Relaxed structures from a DFT study of H2 adsorbed on Ru(0001) precovered with 9.8 NH per nm²

They can include metastable forms and reference structures, such as a clean host or a free molecule. Learned potentials proposed many of the starting structures, and made any amorphous part.

A slab (H12N10Ru64), relaxed in rev-vdW-DF2 with the first 32 atoms held:
86
Lattice="10.8425 0 0 -5.4212 9.3898 0 0 0 22.5" pbc="T T F"
Ru 0 1.565 6
Ru 2.711 1.565 6
Ru 5.421 1.565 6
Ru 8.132 1.565 6
Ru -1.355 3.912 6
Ru 1.355 3.912 6
Ru 4.066 3.912 6
Ru 6.777 3.912 6
Ru -2.711 6.26 6
Ru 0 6.26 6
Ru 2.711 6.26 6
Ru 5.421 6.26 6
Ru -4.066 8.607 6
Ru -1.355 8.607 6
Ru 1.355 8.607 6
Ru 4.066 8.607 6
Ru 1.355 0.783 8.138
Ru 4.066 0.783 8.138
Ru 6.777 0.783 8.138
Ru 9.487 0.783 8.138
Ru 0 3.13 8.138
Ru 2.711 3.13 8.138
Ru 5.421 3.13 8.138
Ru 8.132 3.13 8.138
Ru -1.355 5.477 8.138
Ru 1.355 5.477 8.138
Ru 4.066 5.477 8.138
Ru 6.777 5.477 8.138
Ru -2.711 7.825 8.138
Ru 0 7.825 8.138
Ru 2.711 7.825 8.138
Ru 5.421 7.825 8.138
Ru 0.017 1.58 10.22
Ru 5.399 1.576 10.217
Ru -1.343 3.905 10.232
Ru 6.761 3.901 10.232
Ru 2.705 6.236 10.218
Ru 0.011 6.253 10.232
Ru 5.408 6.259 10.233
Ru -4.074 8.62 10.234
Ru -1.353 8.626 10.232
Ru 2.709 1.543 10.303
Ru 8.128 1.574 10.3
Ru 1.332 3.925 10.305
Ru 4.087 3.926 10.298
Ru -2.714 6.261 10.339
Ru 1.345 8.606 10.299
Ru 4.078 8.601 10.298
Ru 1.345 0.791 12.437
Ru 4.073 0.795 12.434
Ru 0.004 3.117 12.44
Ru 2.705 3.126 12.392
Ru 5.419 3.115 12.439
Ru 8.131 3.161 12.426
Ru -1.346 5.471 12.433
Ru 1.368 5.479 12.436
Ru 4.055 5.486 12.437
Ru 6.765 5.47 12.438
Ru -2.711 7.838 12.435
Ru -0.027 7.808 12.425
Ru 5.448 7.808 12.43
Ru 6.837 0.745 12.485
Ru 9.424 0.745 12.477
Ru 2.709 7.896 12.476
N -0.005 1.56 13.669
N 5.424 1.56 13.672
N -1.35 3.907 13.668
N 6.774 3.907 13.671
N 0.007 6.256 13.666
N 2.709 6.262 13.669
N 5.417 6.258 13.673
N -4.065 8.615 13.669
N -1.355 8.616 13.666
N 2.712 9.387 13.817
H 3.261 3.426 14.048
H 2.489 3.01 14.156
H -0.004 1.558 14.697
H 5.425 1.557 14.699
H -1.356 3.909 14.696
H 6.778 3.907 14.699
H 0.004 6.257 14.694
H 2.71 6.266 14.696
H 5.425 6.257 14.7
H -4.06 8.608 14.697
H -1.355 8.615 14.693
H 2.716 9.384 14.843

A slab (H12N10Ru64), relaxed in rev-vdW-DF2 with the first 32 atoms held:
86
Lattice="10.8425 0 0 -5.4212 9.3898 0 0 0 22.5" pbc="T T F"
Ru 0 1.565 6
Ru 2.711 1.565 6
Ru 5.421 1.565 6
Ru 8.132 1.565 6
Ru -1.355 3.912 6
Ru 1.355 3.912 6
Ru 4.066 3.912 6
Ru 6.777 3.912 6
Ru -2.711 6.26 6
Ru 0 6.26 6
Ru 2.711 6.26 6
Ru 5.421 6.26 6
Ru -4.066 8.607 6
Ru -1.355 8.607 6
Ru 1.355 8.607 6
Ru 4.066 8.607 6
Ru 1.355 0.783 8.138
Ru 4.066 0.783 8.138
Ru 6.777 0.783 8.138
Ru 9.487 0.783 8.138
Ru 0 3.13 8.138
Ru 2.711 3.13 8.138
Ru 5.421 3.13 8.138
Ru 8.132 3.13 8.138
Ru -1.355 5.477 8.138
Ru 1.355 5.477 8.138
Ru 4.066 5.477 8.138
Ru 6.777 5.477 8.138
Ru -2.711 7.825 8.138
Ru 0 7.825 8.138
Ru 2.711 7.825 8.138
Ru 5.421 7.825 8.138
Ru 0.025 1.567 10.229
Ru 5.4 1.565 10.232
Ru -1.343 3.922 10.248
Ru 0.002 6.276 10.212
Ru 5.418 6.277 10.213
Ru 2.707 1.532 10.264
Ru 8.131 1.54 10.264
Ru 1.351 3.924 10.268
Ru 4.07 3.923 10.268
Ru 6.763 3.921 10.25
Ru 2.708 6.243 10.252
Ru -2.711 6.265 10.311
Ru -4.098 8.617 10.268
Ru -1.328 8.618 10.267
Ru 1.327 8.598 10.279
Ru 4.093 8.598 10.275
Ru -0.038 3.07 12.324
Ru 5.456 3.07 12.325
Ru 8.132 3.212 12.319
Ru 2.712 3.212 12.439
Ru 1.403 5.443 12.44
Ru 4.014 5.444 12.44
Ru 2.712 7.903 12.351
Ru 6.838 0.751 12.484
Ru 9.425 0.753 12.479
Ru -1.401 5.402 12.462
Ru 6.824 5.402 12.466
Ru -2.711 7.836 12.458
Ru 0.006 7.769 12.452
Ru 5.414 7.768 12.452
Ru 1.293 0.783 12.562
Ru 4.127 0.784 12.558
N -0.131 1.664 13.716
N 2.712 1.661 13.672
N 5.551 1.664 13.717
N 0.02 6.16 13.66
N 5.4 6.158 13.66
N -4.106 8.531 13.711
N -1.315 8.533 13.709
N 8.133 4.606 13.781
N 2.709 4.708 13.773
N 2.714 9.309 13.783
H -0.128 1.622 14.743
H 5.544 1.621 14.744
H 2.714 1.693 14.7
H 0.017 6.154 14.687
H 5.403 6.155 14.687
H -4.101 8.508 14.739
H -1.316 8.514 14.738
H 8.136 4.616 14.806
H 2.71 4.704 14.799
H 2.717 9.344 14.807
H 8.203 2.339 15.513
H 8.213 2.307 16.268

A slab (H12N10Ru64), relaxed in rev-vdW-DF2 with the first 32 atoms held:
86
Lattice="10.8425 0 0 -5.4212 9.3898 0 0 0 22.5" pbc="T T F"
Ru 0 1.565 6
Ru 2.711 1.565 6
Ru 5.421 1.565 6
Ru 8.132 1.565 6
Ru -1.355 3.912 6
Ru 1.355 3.912 6
Ru 4.066 3.912 6
Ru 6.777 3.912 6
Ru -2.711 6.26 6
Ru 0 6.26 6
Ru 2.711 6.26 6
Ru 5.421 6.26 6
Ru -4.066 8.607 6
Ru -1.355 8.607 6
Ru 1.355 8.607 6
Ru 4.066 8.607 6
Ru 1.355 0.783 8.138
Ru 4.066 0.783 8.138
Ru 6.777 0.783 8.138
Ru 9.487 0.783 8.138
Ru 0 3.13 8.138
Ru 2.711 3.13 8.138
Ru 5.421 3.13 8.138
Ru 8.132 3.13 8.138
Ru -1.355 5.477 8.138
Ru 1.355 5.477 8.138
Ru 4.066 5.477 8.138
Ru 6.777 5.477 8.138
Ru -2.711 7.825 8.138
Ru 0 7.825 8.138
Ru 2.711 7.825 8.138
Ru 5.421 7.825 8.138
Ru 0.018 1.573 10.24
Ru 8.114 1.558 10.239
Ru 1.345 3.926 10.215
Ru 6.783 3.925 10.228
Ru 2.705 6.259 10.249
Ru -4.041 8.604 10.238
Ru -1.364 8.587 10.245
Ru 1.33 8.607 10.222
Ru 2.689 1.572 10.297
Ru 5.438 1.56 10.309
Ru -1.361 3.89 10.306
Ru 4.059 3.889 10.256
Ru -2.719 6.28 10.259
Ru 0.007 6.282 10.256
Ru 5.447 6.255 10.266
Ru 4.069 8.616 10.307
Ru 1.328 5.45 12.334
Ru 4.072 5.555 12.325
Ru 1.328 0.756 12.44
Ru 9.492 0.827 12.438
Ru 8.105 3.114 12.445
Ru 6.779 5.45 12.439
Ru -1.325 5.467 12.354
Ru 0.046 7.801 12.435
Ru 6.815 0.74 12.453
Ru 4.067 0.87 12.463
Ru 2.753 3.134 12.486
Ru 5.343 3.11 12.464
Ru 0.023 3.172 12.454
Ru 2.767 7.748 12.464
Ru -2.715 7.813 12.531
Ru 5.358 7.769 12.48
N -1.295 8.651 13.649
N 0.013 1.599 13.67
N 8.133 1.562 13.692
N 6.706 3.901 13.669
N 1.381 4.018 13.694
N -2.642 6.161 13.669
N 1.411 8.523 13.68
N -4.132 8.593 13.694
N 4.047 2.367 13.803
N 4.06 6.941 13.783
H 0.009 1.594 14.697
H 8.153 1.567 14.72
H 6.738 3.885 14.695
H 1.353 3.997 14.719
H -2.667 6.145 14.696
H 1.42 8.535 14.707
H -4.127 8.606 14.722
H -1.27 8.636 14.677
H 4.067 2.38 14.829
H 4.044 6.96 14.808
H -1.308 3.917 15.371
H -1.345 3.867 16.127

A slab (H12N10Ru64), relaxed in rev-vdW-DF2 with the first 32 atoms held:
86
Lattice="10.8425 0 0 -5.4212 9.3898 0 0 0 22.5" pbc="T T F"
Ru 0 1.565 6
Ru 2.711 1.565 6
Ru 5.421 1.565 6
Ru 8.132 1.565 6
Ru -1.355 3.912 6
Ru 1.355 3.912 6
Ru 4.066 3.912 6
Ru 6.777 3.912 6
Ru -2.711 6.26 6
Ru 0 6.26 6
Ru 2.711 6.26 6
Ru 5.421 6.26 6
Ru -4.066 8.607 6
Ru -1.355 8.607 6
Ru 1.355 8.607 6
Ru 4.066 8.607 6
Ru 1.355 0.783 8.138
Ru 4.066 0.783 8.138
Ru 6.777 0.783 8.138
Ru 9.487 0.783 8.138
Ru 0 3.13 8.138
Ru 2.711 3.13 8.138
Ru 5.421 3.13 8.138
Ru 8.132 3.13 8.138
Ru -1.355 5.477 8.138
Ru 1.355 5.477 8.138
Ru 4.066 5.477 8.138
Ru 6.777 5.477 8.138
Ru -2.711 7.825 8.138
Ru 0 7.825 8.138
Ru 2.711 7.825 8.138
Ru 5.421 7.825 8.138
Ru 0.001 1.581 10.212
Ru 5.418 1.582 10.213
Ru -0.021 6.26 10.232
Ru 5.446 6.262 10.229
Ru 4.079 8.617 10.248
Ru 2.708 1.548 10.252
Ru 8.131 1.57 10.311
Ru -1.328 3.923 10.267
Ru 1.327 3.903 10.279
Ru 4.093 3.903 10.275
Ru 6.745 3.922 10.268
Ru -2.714 6.227 10.264
Ru 2.71 6.235 10.264
Ru -4.07 8.619 10.268
Ru -1.351 8.618 10.268
Ru 1.342 8.616 10.25
Ru 0.035 7.765 12.325
Ru 5.383 7.765 12.324
Ru 2.711 7.907 12.318
Ru 1.403 0.748 12.44
Ru 4.013 0.749 12.44
Ru 2.712 3.208 12.351
Ru -2.709 7.907 12.438
Ru 6.823 0.708 12.466
Ru 9.442 0.707 12.462
Ru 0.006 3.074 12.452
Ru 5.414 3.073 12.452
Ru 8.131 3.141 12.458
Ru 1.417 5.446 12.484
Ru 4.004 5.448 12.479
Ru -1.294 5.479 12.558
Ru 6.714 5.478 12.562
N 0.02 1.465 13.66
N 5.4 1.463 13.66
N -1.315 3.838 13.709
N 6.736 3.836 13.71
N -2.71 6.356 13.672
N 0.13 6.359 13.717
N 5.29 6.359 13.716
N 2.709 0.013 13.773
N 2.713 4.615 13.783
N 2.712 9.301 13.781
H 0.017 1.459 14.687
H 5.403 1.46 14.687
H -1.316 3.819 14.738
H 6.74 3.813 14.739
H 0.123 6.314 14.744
H 5.294 6.317 14.743
H -2.707 6.388 14.7
H 2.709 0.009 14.799
H 2.716 4.65 14.807
H 2.715 9.309 14.806
H 2.707 7.045 15.525
H 2.707 7.029 16.281

A slab (H12N10Ru64), relaxed in rev-vdW-DF2 with the first 32 atoms held:
86
Lattice="10.8425 0 0 -5.4212 9.3898 0 0 0 25" pbc="T T F"
Ru 0 1.565 6
Ru 2.711 1.565 6
Ru 5.421 1.565 6
Ru 8.132 1.565 6
Ru -1.355 3.912 6
Ru 1.355 3.912 6
Ru 4.066 3.912 6
Ru 6.777 3.912 6
Ru -2.711 6.26 6
Ru 0 6.26 6
Ru 2.711 6.26 6
Ru 5.421 6.26 6
Ru -4.066 8.607 6
Ru -1.355 8.607 6
Ru 1.355 8.607 6
Ru 4.066 8.607 6
Ru 1.355 0.783 8.138
Ru 4.066 0.783 8.138
Ru 6.777 0.783 8.138
Ru 9.487 0.783 8.138
Ru 0 3.13 8.138
Ru 2.711 3.13 8.138
Ru 5.421 3.13 8.138
Ru 8.132 3.13 8.138
Ru -1.355 5.477 8.138
Ru 1.355 5.477 8.138
Ru 4.066 5.477 8.138
Ru 6.777 5.477 8.138
Ru -2.711 7.825 8.138
Ru 0 7.825 8.138
Ru 2.711 7.825 8.138
Ru 5.421 7.825 8.138
Ru 0.015 1.579 10.223
Ru 5.404 1.575 10.223
Ru -1.345 3.906 10.229
Ru 6.764 3.901 10.23
Ru 2.706 6.24 10.223
Ru 0.01 6.254 10.229
Ru 5.409 6.261 10.231
Ru -4.073 8.617 10.232
Ru -1.352 8.624 10.23
Ru 2.709 1.556 10.305
Ru 8.128 1.575 10.303
Ru 1.343 3.919 10.31
Ru 4.073 3.918 10.306
Ru -2.712 6.261 10.339
Ru 1.345 8.606 10.303
Ru 4.078 8.6 10.3
Ru 1.356 0.794 12.438
Ru 4.065 0.799 12.438
Ru 0.013 3.123 12.442
Ru 2.711 3.129 12.37
Ru 5.407 3.122 12.439
Ru 8.132 3.162 12.426
Ru -1.343 5.47 12.434
Ru 1.367 5.47 12.44
Ru 4.056 5.472 12.438
Ru 6.765 5.469 12.437
Ru -2.709 7.839 12.437
Ru -0.027 7.808 12.426
Ru 5.449 7.809 12.429
Ru 6.838 0.747 12.49
Ru 9.426 0.746 12.479
Ru 2.711 7.895 12.48
N 0.011 1.568 13.669
N 5.41 1.57 13.672
N -1.349 3.906 13.67
N 6.77 3.906 13.669
N 2.712 6.246 13.668
N 0.009 6.257 13.669
N 5.415 6.255 13.671
N -4.064 8.615 13.67
N -1.353 8.617 13.668
N 2.714 9.388 13.824
H 0.008 1.564 14.696
H 5.403 1.57 14.699
H -1.354 3.913 14.697
H 6.775 3.908 14.697
H 2.711 6.243 14.695
H 0.002 6.258 14.696
H 5.427 6.254 14.699
H -4.057 8.607 14.698
H -1.355 8.614 14.696
H 3.137 3.39 14.84
H 2.719 9.385 14.85
H 2.525 2.958 14.988

A slab (H12N10Ru64), relaxed in rev-vdW-DF2 with the first 32 atoms held:
86
Lattice="10.8425 0 0 -5.4212 9.3898 0 0 0 25" pbc="T T F"
Ru 0 1.565 6
Ru 2.711 1.565 6
Ru 5.421 1.565 6
Ru 8.132 1.565 6
Ru -1.355 3.912 6
Ru 1.355 3.912 6
Ru 4.066 3.912 6
Ru 6.777 3.912 6
Ru -2.711 6.26 6
Ru 0 6.26 6
Ru 2.711 6.26 6
Ru 5.421 6.26 6
Ru -4.066 8.607 6
Ru -1.355 8.607 6
Ru 1.355 8.607 6
Ru 4.066 8.607 6
Ru 1.355 0.783 8.138
Ru 4.066 0.783 8.138
Ru 6.777 0.783 8.138
Ru 9.487 0.783 8.138
Ru 0 3.13 8.138
Ru 2.711 3.13 8.138
Ru 5.421 3.13 8.138
Ru 8.132 3.13 8.138
Ru -1.355 5.477 8.138
Ru 1.355 5.477 8.138
Ru 4.066 5.477 8.138
Ru 6.777 5.477 8.138
Ru -2.711 7.825 8.138
Ru 0 7.825 8.138
Ru 2.711 7.825 8.138
Ru 5.421 7.825 8.138
Ru 0 1.585 10.218
Ru 5.422 1.587 10.22
Ru 2.709 6.23 10.22
Ru 2.712 1.556 10.27
Ru 8.132 1.565 10.306
Ru -1.331 3.914 10.258
Ru 1.329 3.915 10.305
Ru 4.089 3.912 10.3
Ru 6.746 3.915 10.258
Ru -2.711 6.232 10.262
Ru 0.001 6.246 10.255
Ru 5.428 6.247 10.254
Ru -4.06 8.622 10.26
Ru -1.362 8.626 10.261
Ru 1.358 8.616 10.272
Ru 4.063 8.618 10.27
Ru 2.712 3.167 12.336
Ru 0.001 7.79 12.329
Ru 5.418 7.792 12.329
Ru 1.408 0.742 12.437
Ru 4.009 0.743 12.437
Ru -2.709 7.913 12.428
Ru 6.826 0.72 12.469
Ru 9.44 0.721 12.466
Ru 0.034 3.091 12.464
Ru 5.386 3.095 12.462
Ru 8.133 3.133 12.452
Ru -1.307 5.468 12.534
Ru 1.359 5.457 12.471
Ru 4.066 5.459 12.464
Ru 6.73 5.47 12.535
Ru 2.712 7.886 12.457
N 0.037 1.474 13.661
N 5.386 1.475 13.656
N -1.317 3.836 13.702
N 6.741 3.837 13.701
N 2.715 6.249 13.667
N -2.709 6.351 13.65
N 0.054 6.353 13.701
N 5.37 6.353 13.701
N 2.71 0.008 13.778
N 2.712 9.371 13.805
H 0.04 1.463 14.687
H 5.383 1.466 14.683
H -1.311 3.834 14.731
H 6.743 3.835 14.73
H 0.068 6.287 14.727
H 2.718 6.255 14.693
H 5.36 6.29 14.726
H -2.706 6.367 14.678
H 2.714 9.35 14.831
H -2.714 9.389 14.804
H 1.882 3.254 15.939
H 1.795 3.212 16.686
